DFT results

Formula, Symmetry, Functional, Result
trigonal Sc2Se3, P-31m, DFT (r2SCAN), optical dielectric constant 8.93; frequency of the lowest-lying optical mode 85 cm^-1; highest Γ-point phonon frequency including LO–TO splitting 347 cm^-1; greatest of the three principal refractive indices 2.99; largest principal component of the Born dynamical charge on scandium 7.36 e
cubic Nb6SnBi(201) surface, Pm-3, DFT-PBEsol, E_surf 2.08 J m⁻²
CoNi2ZnN, P4/mmm, DFT (r2SCAN), enthalpy of formation -0.14 eV per atom
rhombohedral HfHF3, R-3m, DFT (r2SCAN), enthalpy of formation -2.94 eV per atom